First-principles data

Q: What does r²SCAN+rVV10 give for one NO molecule in CH2-bridged OSG (SiCOH) with CH2 at 25% of the bridging sites (modeled as Si32C16O48H32) (at one cell's lowest site, centred 2.93 Å from the nearest atom of the undisturbed glass, closest contact N to O 2.76 Å, at rest) (remark: the glass is a bond-switching model; the search can miss sites where the gas takes an electron or reacts)?
A: The maximum guest harmonic frequency in the frozen-host approximation is 1980 cm^-1, the harmonic wavenumber ν̃ of the 2nd highest guest mode in a rigid glass matrix is 180 cm^-1, the guest harm. vib. freq. (3rd highest, glass fixed) is 100 cm^-1, the harmonic wavenumber ν̃ of the 4th highest guest mode in a rigid glass matrix is 90 cm^-1, the harmonic wavenumber ν̃ of the 5th highest guest mode in a rigid glass matrix is 50 cm^-1 and the harmonic wavenumber ν̃ of the 6th highest guest mode in a rigid glass matrix is 50 cm^-1.

Q: What does r²SCAN+rVV10 give for one CH4 molecule in a-SiO2 (at one cell's bottleneck, in a ring of 8 Si and 8 O atoms, centred 2.02 Å from the nearest atom of the undisturbed glass, closest contact H to O 2.14 Å, at the transition state) (remark: a learned potential made the glass)?
A: The harmonic wavenumber ν̃ of the 7th highest guest mode in a rigid glass matrix is 1360 cm^-1, the harmonic wavenumber ν̃ of the 8th highest guest mode in a rigid glass matrix is 1330 cm^-1, the harmonic wavenumber ν̃ of the 9th highest guest mode in a rigid glass matrix is 1320 cm^-1, the harmonic wavenumber ν̃ of the 10th highest guest mode in a rigid glass matrix is 510 cm^-1, the harmonic wavenumber ν̃ of the 11th highest guest mode in a rigid glass matrix is 420 cm^-1 and the harmonic wavenumber ν̃ of the 12th highest guest mode in a rigid glass matrix is 320 cm^-1.

Task: estimate the r²SCAN+rVV10 result for one N2 molecule in Si28B6P4O75 glass (a borophosphosilicate with Si, B and P in the atomic proportions 14:3:2) (at one cell's bottleneck, in a ring of 4 Si, 1 B, 2 P and 7 O atoms, centred 1.9 Å from the nearest atom of the undisturbed glass, closest contact N to O 2.45 Å, at the transition state) (remark: the glass is a bond-switching model).
Answer: maximum guest harmonic frequency in the frozen-host approximation 2470 cm^-1, harmonic wavenumber ν̃ of the 2nd highest guest mode in a rigid glass matrix 310 cm^-1, guest harm. vib. freq. (3rd highest, glass fixed) 290 cm^-1, harmonic wavenumber ν̃ of the 4th highest guest mode in a rigid glass matrix 240 cm^-1 and harmonic wavenumber ν̃ of the 5th highest guest mode in a rigid glass matrix 210 cm^-1

Task: estimate the r²SCAN+rVV10 result for one H2 molecule in a-TiO2 (at one cell's bottleneck, in a ring of 5 Ti and 5 O atoms, centred 1.83 Å from the nearest atom of the undisturbed glass, closest contact H to O 1.97 Å, at the transition state) (remark: a learned potential made the glass; for the intact gas, which may also react with the glass).
Answer: maximum guest harmonic frequency in the frozen-host approximation 4400 cm^-1, harmonic wavenumber ν̃ of the 2nd highest guest mode in a rigid glass matrix 960 cm^-1, guest harm. vib. freq. (3rd highest, glass fixed) 870 cm^-1, harmonic wavenumber ν̃ of the 4th highest guest mode in a rigid glass matrix 770 cm^-1 and harmonic wavenumber ν̃ of the 5th highest guest mode in a rigid glass matrix 480 cm^-1

Q: What does r²SCAN+rVV10 give for one CO2 molecule in methylated silica glass (SiCOH) with three Si atoms for every two methyl groups (simulation cell Si27C18O45H54) (at one cell's lowest site, centred 2.52 Å from the nearest atom of the undisturbed glass, closest contact O to H 2.55 Å, at rest) (remark: the glass is a bond-switching model)?
A: The maximum guest harmonic frequency in the frozen-host approximation is 2410 cm^-1, the harmonic wavenumber ν̃ of the 2nd highest guest mode in a rigid glass matrix is 1350 cm^-1, the guest harm. vib. freq. (3rd highest, glass fixed) is 640 cm^-1, the harmonic wavenumber ν̃ of the 4th highest guest mode in a rigid glass matrix is 620 cm^-1, the harmonic wavenumber ν̃ of the 5th highest guest mode in a rigid glass matrix is 150 cm^-1 and the harmonic wavenumber ν̃ of the 6th highest guest mode in a rigid glass matrix is 140 cm^-1.

Task: estimate the r²SCAN+rVV10 result for one N2 molecule in amorphous C96H54 (a-C:H, [H] = 36 at.%) (at one cell's bottleneck, in a ring of 17 C atoms, centred 1.58 Å from the nearest atom of the undisturbed glass, closest contact N to H 2.01 Å, at the transition state) (remark: the glass is a bond-switching model; for the intact gas, which may also react with the glass).
Answer: maximum guest harmonic frequency in the frozen-host approximation 2430 cm^-1, harmonic wavenumber ν̃ of the 2nd highest guest mode in a rigid glass matrix 340 cm^-1, guest harm. vib. freq. (3rd highest, glass fixed) 270 cm^-1, harmonic wavenumber ν̃ of the 4th highest guest mode in a rigid glass matrix 250 cm^-1 and harmonic wavenumber ν̃ of the 5th highest guest mode in a rigid glass matrix 220 cm^-1

Q: What does r²SCAN+rVV10 give for one triplet O2 molecule in a-HfSiO4 (at one cell's lowest site, centred 2.92 Å from the nearest atom of the undisturbed glass, closest contact O to O 2.89 Å, at rest) (remark: a learned potential made the glass; the search can miss sites where the gas takes an electron or reacts)?
A: The maximum guest harmonic frequency in the frozen-host approximation is 1630 cm^-1, the harmonic wavenumber ν̃ of the 2nd highest guest mode in a rigid glass matrix is 130 cm^-1, the guest harm. vib. freq. (3rd highest, glass fixed) is 110 cm^-1, the harmonic wavenumber ν̃ of the 4th highest guest mode in a rigid glass matrix is 90 cm^-1, the harmonic wavenumber ν̃ of the 5th highest guest mode in a rigid glass matrix is 80 cm^-1 and the harmonic wavenumber ν̃ of the 6th highest guest mode in a rigid glass matrix is 50 cm^-1.

Task: estimate the r²SCAN+rVV10 result for one N2 molecule in organosilicate glass (SiCOH) with CH3/Si = 1 (Si22C22O33H66 model) (at one cell's lowest site, centred 1.13 Å from the nearest atom of the undisturbed glass, closest contact N to H 2.70 Å, at rest) (remark: the glass is a bond-switching model).
Answer: maximum guest harmonic frequency in the frozen-host approximation 2500 cm^-1, harmonic wavenumber ν̃ of the 2nd highest guest mode in a rigid glass matrix 120 cm^-1, guest harm. vib. freq. (3rd highest, glass fixed) 100 cm^-1, harmonic wavenumber ν̃ of the 4th highest guest mode in a rigid glass matrix 90 cm^-1, harmonic wavenumber ν̃ of the 5th highest guest mode in a rigid glass matrix 70 cm^-1 and harmonic wavenumber ν̃ of the 6th highest guest mode in a rigid glass matrix 60 cm^-1

Q: What does r²SCAN+rVV10 give for one NH3 molecule in fluorosilicate glass (SiOF) with 7 atomic percent fluorine (model composition Si36F8O68) (at one cell's bottleneck, centred 2.37 Å from the nearest atom of the undisturbed glass, closest contact H to F 1.89 Å, at the transition state) (remark: the glass is a bond-switching model)?
A: The maximum guest harmonic frequency in the frozen-host approximation is 3640 cm^-1, the harmonic wavenumber ν̃ of the 2nd highest guest mode in a rigid glass matrix is 3610 cm^-1, the guest harm. vib. freq. (3rd highest, glass fixed) is 3490 cm^-1, the harmonic wavenumber ν̃ of the 4th highest guest mode in a rigid glass matrix is 1650 cm^-1, the harmonic wavenumber ν̃ of the 5th highest guest mode in a rigid glass matrix is 1630 cm^-1 and the harmonic wavenumber ν̃ of the 6th highest guest mode in a rigid glass matrix is 1030 cm^-1.

Task: estimate the r²SCAN+rVV10 result for one Kr atom in amorphous HfO2 (at one cell's lowest site, centred 2.45 Å from the nearest atom of the undisturbed glass, closest contact Kr to O 2.68 Å, at rest) (remark: a learned potential made the glass).
Answer: maximum guest harmonic frequency in the frozen-host approximation 180 cm^-1, harmonic wavenumber ν̃ of the 2nd highest guest mode in a rigid glass matrix 130 cm^-1 and guest harm. vib. freq. (3rd highest, glass fixed) 90 cm^-1

Q: What does r²SCAN+rVV10 give for one HCl molecule in amorphous Si4O5N2 (at one cell's bottleneck, in a ring of 7 Si, 3 N and 4 O atoms, centred 2.23 Å from the nearest atom of the undisturbed glass, closest contact H to O 1.62 Å, at the transition state) (remark: a learned potential made the glass; for the intact gas, which may also react with the glass; the top is approximate, as no saddle converged)?
A: The maximum guest harmonic frequency in the frozen-host approximation is 2310 cm^-1, the harmonic wavenumber ν̃ of the 2nd highest guest mode in a rigid glass matrix is 860 cm^-1, the guest harm. vib. freq. (3rd highest, glass fixed) is 540 cm^-1, the harmonic wavenumber ν̃ of the 4th highest guest mode in a rigid glass matrix is 300 cm^-1 and the harmonic wavenumber ν̃ of the 5th highest guest mode in a rigid glass matrix is 230 cm^-1.

Task: estimate the r²SCAN+rVV10 result for one H2O molecule in hydrogenated amorphous silicon carbonitride (SiCN:H) with 21% H (modelled as Si46N32C26H28) (at one cell's bottleneck, in a ring of 11 Si, 5 C and 6 N atoms, centred 1.71 Å from the nearest atom of the undisturbed glass, closest contact H to H 1.60 Å, at the transition state) (remark: the glass is a bond-switching model; for the intact gas, which may also react with the glass).
Answer: harmonic wavenumber ν̃ of the 7th highest guest mode in a rigid glass matrix 320 cm^-1 and harmonic wavenumber ν̃ of the 8th highest guest mode in a rigid glass matrix 160 cm^-1